## beta-silicon nitride, P_N, 6h N site, neutral, P relaxed off the site, 1e20 defects/cm³, averaged over directions
r2SCAN + T-matrix and Boltzmann transport results
remark: this method missed its lab check; may not be converged in the phonon mesh; this method makes the pure crystal's conductivity far too high
lattice thermal conductivity at 200 K: 155 W/(m K)
lattice thermal conductivity at 400 K: 80.1 W/(m K)
lattice thermal conductivity at 600 K: 55.6 W/(m K)

## Zn/Ta co-substituted GaN in the layered hexagonal phase, kept flat, with cation-site fractions of 8.33% and 4.17%, respectively, stress-free, one quasi-random Ga42Zn4Ta2N48 cell
HSE06 on r2SCAN+rVV10 geometries results
remark: not checked against measurements
highest filled level relative to the wurtzite phase's (aligned at the anions): 0.37 eV
lowest empty level relative to the wurtzite phase's (aligned at the anions): -0.01 eV

## [Ru(NH₃)₄(H₂O)₂]2+ (solvent: water), octahedral, singlet
ωB97M-V/SMD//B3LYP-D4 with no outer waters results
intrinsic atomic orbital charge on Ru: 0.77 e
mean intrinsic atomic orbital charge per ammonia ligand: 0.24 e
mean intrinsic atomic orbital charge per water ligand: 0.15 e
intrinsic atomic orbital charge on the most positive H: 0.429 e

## clean Si(001)-2×1, band of the Ge-H stretch of GeH bonded to three Si (one mode per cell) at the reacting site after the step AsH3(g) → AsH2* + H* (at neighbouring atoms of two dimers in one row (bare Ge and bare Ge)), 2.4 nm² cell
r2SCAN+rVV10 results
remark: the product may have lower forms
harmonic wavenumber: 2090 cm-1
anharmonic wavenumber (Morse estimate): 2009 cm-1
harmonic wavenumber with D in place of H: 1488 cm-1

## vacancy-compensated Y-doped Pca2₁ ZrO₂, Y on 6.25% of cation sites and vacancies on 1.56% of O sites, (111) film at 0% biaxial strain, one quasi-random Zr30Y2O63 cell
r2SCAN+rVV10 results
density: 5.939 g/cm³
effective polar phonon frequency: 298 cm-1

## amorphous SiO2 with 4.1 OH per nm², Mo atom (in a molecule with no bond to the surface; bonded to 6 C) of intact adsorbed Mo(CO)6, coverage 0.69 per nm²
HSE06 ΔSCF on r2SCAN+rVV10 geometries results
remark: not checked against measurements; one small patch, and a learned potential made the glass; the surface is metastable, as it has a lower form; less sure for a transition metal in a compound
core-level Mo 3d5/2 binding-energy shift (relative to Mo bonded to 6 C in gaseous hexacarbonylmolybdenum): -0.51 eV

## CNH₂* dissociation into NH₂* and C* on the Al-terminated Al₃Ti(110) surface
rev-vdW-DF2 results
C-N distance in the transition state (breaking bond): 2.15 Å
magnitude of the transition state's imaginary frequency (rigid slab): 322 cm-1
net Bader charge on the adsorbate in the transition state: -2.58 e
zero-point correction to the forward barrier: -0.08 eV

## titanium impurity at the Σ5 (210)[001] symmetric tilt boundary in fcc iridium, substituting for Ir, 3.03 solute atoms per nm²
r2SCAN + Landauer transport results
remark: this method missed its lab check on pure metals' clean boundaries; may not be converged
specific resistance added to the clean boundary's: 0.226 fΩ m²
specific resistance: 0.681 fΩ m²
mean electron reflection probability: 58.3 %
Landauer conductance per area: 0.8549 ×10¹⁵ S/m²

## bare Ru(0001), reaction Ru(tmm)(CO)3 → C7H5O3Ru* + H* (by C-H scission; Ru(tmm)(CO)3 = tricarbonyl(trimethylenemethane)ruthenium) at a full inhibitor layer of benzaldehyde (bound by benzaldehyde → C7H5O* + ½ H2; 2.5 per nm²), 1.57 nm² cell, gas at 10 Pa
transition-state theory on r2SCAN+rVV10 results
remark: not checked against measurements; assumes that the H is carried off; the inhibitors move aside, over an unknown barrier; with estimated vibrations
log10 of the net rate per site in s⁻¹, ignoring competing reactions (150 °C): -16.6
log10 of the net rate per site in s⁻¹, ignoring competing reactions (250 °C): -13.7
log10 of the net rate per site in s⁻¹, ignoring competing reactions (350 °C): -11.6

## B-tantalum pentoxide, Hf_Ta
r2SCAN with HSE06 band edges + a polaron self-interaction correction results
remark: spin-orbit coupling matters here, and is left out; less sure for a partly filled d or f shell; a charge may not be stable; the host's gap is unsure; this method missed its lab check
transition level above valence band (0/-1): 0.87 eV
transition level below conduction band (0/-1): 3.87 eV

## Ga-P bond breaking by HF(aq) in GaP modeled as a Ga(OH)₂(H₂O)-PH₂ cluster, 2 further explicit waters, etchant at 1 mol/L, a path on which the metal first binds the new group
LC-ωPBE-D3(BJ)/SMD//B3LYP-D4 results
remark: this method missed its lab check; the metal has fewer neighbors than in many solids, so may react far more easily than its film; the metal may hold too few waters; ωB97M-V's barriers on metals are below measured ones
Gibbs energy barrier at 25 °C (largest rise from the reactants or any minimum reached first): 53.9 kJ/mol
log10 of the Eyring rate per bond in s⁻¹ (25 °C, 1 mol/L of etchant): 3.3

## Mo self-diffusion along the coincidence interface of Mo(001) with TiN(001), matched at 8:9 surface cells, rotated by 45°, TiN strained by -0.7% and -0.7%
DFT-r2SCAN results
remark: this method missed its lab check; an idealized interface
formation energy of the Mo vacancy: 0.44 eV
formation energy of the Mo self-interstitial: 1.94 eV

## WC (P-6m2), free-standing 0.87 nm diameter [0001] nanowire, 16 atoms per repeat, as W8C8
DFT-r2SCAN results
remark: magnetic here, unlike the bulk, perhaps spuriously
density of states at the Fermi level: 0.493 states/(eV atom)

## GaAl₇N₈ (gallium aluminum nitride) (Cm), Siᵢ, an ordered alloy, with the pure elements as reservoirs
rev-vdW-DF2 with HSE06 band edges results
remark: a lower state may be missing; an unsure finite-size correction; not checked against measurements
formation energy with Fermi level in mid gap: 7.44 eV
most stable charge with Fermi level in mid gap: 2 e

## Hf-site Mn in free-standing 1T-HfSe₂ single layer
DFT-HSE06 results
remark: such values missed their lab check
transition level above valence band (0/-1): 0.43 eV
transition level below conduction band (0/-1): 0.93 eV
transition level relative to the vacuum level (0/-1): -5.70 eV
transition level above valence band (-1/-2): 0.99 eV
transition level below conduction band (-1/-2): 0.37 eV
transition level relative to the vacuum level (-1/-2): -5.15 eV

## wet-etch reaction in which aqueous OH⁻ breaks the Si-Si bond of silicon modeled as a SiH₂(OH)-SiH₂SiH₃ cluster, 3 further explicit waters, etchant at 1 mol/L, associative path
ωB97M-V/SMD//B3LYP-D4 results
remark: this method missed its lab check
Gibbs energy of the reactant complex relative to the separated reactants (25 °C): -15.5 kJ/mol
Gibbs energy of the first transition state relative to the separated reactants (Si-O forms, 25 °C): 31.6 kJ/mol
Gibbs energy of the first intermediate relative to the separated reactants (adduct, 25 °C): 10.3 kJ/mol
Gibbs energy of the second intermediate relative to the separated reactants (with the bond broken and a new group on the center, 25 °C): -23.8 kJ/mol
Gibbs energy of the third transition state relative to the separated reactants (H transfer, 25 °C): -12.3 kJ/mol
Gibbs energy of the product complex relative to the separated reactants (25 °C): -107.5 kJ/mol

## monoclinic hafnium oxide (P2₁/c), Br_O, on the 4e site with 3 Hf + 1 O neighbours at a mean 2.19 Å, with the pure elements as reservoirs
r2SCAN with HSE06 band edges results
remark: not converged with the cell's size; not checked against measurements
formation energy with Fermi level in mid gap: 5.90 eV
most stable charge with Fermi level in mid gap: 1 e

## germanium, Auᵢ
r2SCAN with HSE06 band edges results
remark: an unsure finite-size correction; a lower state may be missing; the guest may have taken a host atom's site; spin-orbit coupling matters here, and is left out; less sure for a partly filled d or f shell; this method missed its lab check
transition level above valence band (+1/-1): 0.59 eV
transition level below conduction band (+1/-1): 0.16 eV

## the aqueous cleavage of the Si-O bond of Si(OH)-O at a corner of the prism Si6O9, on the edge between its two triangles, whose other corners bear H (a cluster model of SiO2) by H3PO4, 3 further explicit waters, etchant at 1 mol/L, associative path
ωB97M-V/C-PCM//B3LYP-D4 results
remark: this method missed its lab check
Gibbs energy barrier at 25 °C (largest rise from the reactants or any minimum reached first): 86.0 kJ/mol
log10 of the Eyring rate per bond in s⁻¹ (25 °C, 1 mol/L of etchant): -2.3

## one added water molecule (whole or as two hydroxyls) in amorphous Ga-Zn oxide (Ga:Zn = 2:1), at a site beside a void where it rests at charge 0 as two hydroxyls, with O bonded to Zn at 2.03 Å, Zn at 2.10 Å, Zn at 2.11 Å, and O bonded to Ga at 1.88 Å, Zn at 2.09 Å, Fermi level at the conduction band minimum, against water vapour
DFT-HSE06 results
remark: a learned potential made the glass; not checked against measurements, and a related check on crystals missed; without dispersion; one site in one model
formation energy (charge 0): -0.58 eV

## 4H-silicon carbide, Nᵢ–Nᵢ, 4H polytype, charge -1, spin 1/2, about C1 symmetry, nucleus: C with 4 Si at 1.82 to 1.94 Å, 2.36 Å from the atom with the most spin
PBEsol on HSE06 geometries results
remark: this charge is never the stable one
isotropic ¹³C hyperfine coupling a: 46.3 MHz
axial ¹³C hyperfine coupling b (A∥ = a + 2b): 6.00 MHz
net spin on the atom (in its Voronoi cell): 0.061 electrons

## bare Mo(110) vs. a-SiO₂ (4.1 OH/nm²), initial uptake of MoO2Cl2 after the inhibitor (dimethylamino)trimethylsilane (100 Pa; a layer with a one-molecule gap in each cell wherever it stays), precursor at 10 Pa
transition-state theory on r2SCAN+rVV10 (no better than guessing on published processes) results
remark: this method missed its lab check on sticking probabilities; first steps on ideal surfaces, not a film's selectivity; one patch of a glass that a learned potential made; the slab has a lower form; this approach missed its lab check on selectivity; uptake on Mo(110) may be too high
log10 of the uptake rate on Mo(110) over that on SiO2 (250 °C): 6.9

## monoclinic (P21/c) HfO2 with Si on 3.12% of the cation sites, stress-free, one quasi-random Hf31SiO64 cell
r2SCAN+rVV10 results
density: 10.001 g/cm³
effective polar phonon frequency: 347 cm-1

## InGaZnO₄ quenched into the amorphous state at 270 K ps⁻¹, O atom (neighbours Ga at 1.84 Å (which has 4 O), Zn at 1.94 Å (4 O), In at 2.06 Å (3 O); 2.83 Å from the defect) at an O vacancy holding one H (charge 0; as H on metal; the missing O was bonded to 2 In and 2 Zn; nearest metals Zn at 1.9 Å, In at 2.0 Å, In at 2.5 Å, Zn at 2.8 Å and In at 3.5 Å)
HSE06 on r2SCAN geometries results
remark: not checked against measurements; a learned potential made the glass; this form is never the stable one in HSE06
isotropic ¹⁷O hyperfine coupling: -51.1 MHz
principal ¹⁷O hyperfine value (smallest in size): -37.3 MHz
principal ¹⁷O hyperfine value (middle in size): -38.1 MHz
principal ¹⁷O hyperfine value (largest in size): -77.8 MHz